Simulation summary

Task: estimate the HSE06 result for a vacancy–magnesium defect pair (VZn–MgZn) in zinc oxide (ZnO) (charge +1, spin 3/2, about Cs symmetry, nucleus: Zn with 4 O at 1.94 to 2.01 Å, 2.01 Å from the atom with the most spin, mean of 2 alike) (remark: the isotropic part lacks core polarization).
Answer: isotropic ⁶⁷Zn hyperfine coupling a -6.39 MHz and axial ⁶⁷Zn hyperfine coupling b (A∥ = a + 2b) 0.77 MHz